An O atom (bonded to 2 In and 1 Ga; 2.92 Å from the defect) at an O vacancy holding one H (charge -1; as H on metal; the missing O was bonded to 2 Ga and 2 Zn; nearest metals Ga at 1.8 Å, Zn at 2.5 Å, Ga at 2.9 Å, In at 3.3 Å and Zn at 3.5 Å) in low-density amorphous structure of InGaZnO4 at 5.24 grams per cubic centimetre was studied in HSE06 on r²SCAN geometries (remark: such values missed their lab check; a learned potential made the glass; it may ionize in a larger cell; metals trap two of the electrons, and in HSE06 such forms are almost never as stable as charge +1; includes a lasting rearrangement of the glass; the sign means little, as η is near 1), where its electric quadrupole coupling constant C_Q of the O-17 nucleus equals -3.85 MHz.
Within DD-r²SCAN, a copper dopant on a magnesium site (Cu_Mg) in magnesium monoxide (Fm-3m, cubic) (in its lowest form at each charge) (remark: not checked against measurements) is found to have a charge-state transition level (0/1+) referenced to the VBM of 2.27 eV, a pressure derivative of the (+1/0) level position above the valence-band maximum of 13 meV/GPa and a pressure coefficient of the (+1/0) transition level relative to the conduction band, as depth below the CBM of 52 meV/GPa.
Within r²SCAN+rVV10//rev-vdW-DF2, MoO2Br2 adsorbed on Mo(321) with an H precoverage of 10.8 nm⁻² (1.11 nm² cell) (remark: the same calculation in rev-vdW-DF2 missed its lab check on clean surfaces; it may split as it lands; a ligand has nearly left the adsorbed molecule; an adsorbed state may be short-lived) is found to have a ΔE_ads relative to the clean surface (positive = weaker adsorption) of 1.54 eV.
Within CCSD(T)//ωB97X-D3(BJ), gaseous B(SiH3)2 (name: bis(silyl)boron) (remark: not checked against measurements) is found to have an ionisation energy (vertical) of 7.53 eV, an adiabatic ionization energy of 7.23 eV, an EA_vert of 1.24 eV, an EA_adiab of 1.60 eV and a vertical photodetachment energy of the anion of 1.87 eV.
Within optB88-vdW//rev-vdW-DF2, the reaction Ru(C2H5)Cp(CO)2* + H* → RuCp(CO)2* + C2H6* on Ru(0001) precovered with 7.5 H per nm² (1.59 nm² cell) (remark: the same calculation in rev-vdW-DF2 missed its lab check on clean surfaces' barriers; the path may rise further; only an estimate, as no saddle converged) is found to have a reaction barrier referenced to the separately adsorbed reactants of 1.09 eV.
The osmium interstitial (Os_i) in diamond cubic elemental silicon (Fd-3m, cubic) (in its lowest form at each charge) was studied in HSE, where its P_min (q = -1, EF at VBM), lowest principal value of the elastic dipole tensor Pij (P > 0 for expansion) equals -1.2 eV, its middle eigenvalue of the elastic dipole tensor, charge state -1, EF at the valence band maximum (positive for lattice expansion) equals -0.8 eV and its highest principal component of the elastic dipole tensor, P_max (charge state -1, Fermi level at the valence band maximum, positive for expansion of the host) equals -0.8 eV.
A Si atom (in a molecule with no bond to the surface; bonded to 3 O and C) of intact adsorbed SiPh(OMe)3 on α-cristobalite SiO2(101) with 4.9 single silanols per nm² (coverage 0.61 per nm²) was studied in r²SCAN ΔSCF on r²SCAN+rVV10 geometries (remark: not checked against measurements), where its core-level Si 2p3/2 binding-energy shift (relative to Si bonded to 3 O and C in gaseous SiPh(OMe)3) equals 0.92 eV, its initial-state part of the Si 2p3/2 shift (relative to Si bonded to 3 O and C in gaseous SiPh(OMe)3) equals 1.56 eV and its final-state (screening) part of the Si 2p3/2 shift (relative to Si bonded to 3 O and C in gaseous SiPh(OMe)3) equals -0.64 eV.
Fe on Ga's site next to a vacancy of Ga in wurtzite GaN (P63mc) (charge -2, spin 3, about C1 symmetry, nucleus: Fe with 4 N at 1.84 to 2.00 Å, part of the defect and with the most spin) was studied in HSE (remark: transition-metal guests' couplings missed their lab check; the orbital term is left out, and may be large), where its ⁵⁷Fe isotropic HFC constant equals -11.4 MHz and its anisotropic ⁵⁷Fe hyperfine coupling constant b (A∥ = a + 2b) equals -0.40 MHz.
the gas-phase abstraction Ir(EtCp)(cod) + OH → Ir(cyclo[CH2CH2CHCHCH2CHCHCH])(EtCp) + H2O (cod: 1,5-cyclooctadiene) was studied in ωB97X-D3(BJ), where its first product's Hirshfeld charge on iridium equals 0.19 e, its O-H bond length in the second product (bond formed by the reaction) equals 0.96 angstrom, its Mayer bond order (MBO) of the newly formed O–H bond in the second product equals 1.00 and its q(O) (Hirshfeld, second product) equals -0.33 e.
A sodium dopant on a hafnium site (Na_Hf) in polar orthorhombic hafnium(IV) oxide (Pca21, orthorhombic) was studied in r²SCAN, where its net atomic charge of Na from Bader analysis, defect charge state -1 equals 0.87 e and its net atomic charge of Na from Bader analysis, defect charge state -3 equals 0.87 e.
the Rh(CH2CHCH2)2(CH2CHCH)/Rh(111) adsorption system was studied in optB88-vdW//rev-vdW-DF2 (remark: the same calculation in rev-vdW-DF2 missed its lab check), where its energy of formation from Rh(s), CH4(g) and H2(g) equals 7.28 eV.
Within r²SCAN+rVV10, initially adsorbate-free monoclinic ZrO2(-111) after uptake of 3.0 HCl per nm² (1.33 nm² cell) is found to have an average Bader charge on added Cl atoms coordinated to 1 Zr of -0.72 e and a r(Cl-Zr), average bond length for added Cl atoms bonded to 1 Zr of 2.555 angstrom.
the gas-phase dissociative ionization e⁻ + SiMe3(CH2tBu) → SiMe2(CH2tBu)⁺ + CH3 + 2 e⁻ was studied in PBE0-D3(BJ)//ωB97X-D3(BJ) (remark: not checked against measurements), where its 0 K thermochemical threshold energy equals 9.64 eV.
A Si atom (bonded to 3 Si at 2.33 to 2.34 Å; 0.0 Å from the defect's centre; 0.8 Å into the Si from the interface) at a Si dangling bond (backed by three Si, a centre of the Pb family) (charge 0; spin moment 1 μB; 0.8 Å into the Si from the interface) in a stack of SiO2/Si(111) was studied in HSE (remark: one small model of the interface), where its IAO partial charge on Si in the ground state equals -0.01 e.
wurtzite GaN with Y on 16.7% of the cation sites ((0001) film at 0% biaxial strain, one quasi-random Ga40Y8N48 cell) was studied in r²SCAN+rVV10, where its effective coordination number of Ga equals 4.0, its d_mean(Ga), bond length equals 1.959 angstrom, its effective coordination number of Y equals 4.0, its d_mean(Y), bond length equals 2.214 angstrom, its effective coordination number of N equals 3.8 and its d_mean(N), bond length equals 1.978 angstrom.
Within HSE, vacant O site in amorphous In–Ga–Zn oxide (In:Ga:Zn = 3:1:2) (mean over 3 sites with 2 In + 1 Zn around the O site) (remark: a learned potential made the glass; not checked against measurements) is found to have a lowest single-hop vacancy migration barrier, charge +2 of 0.69 eV.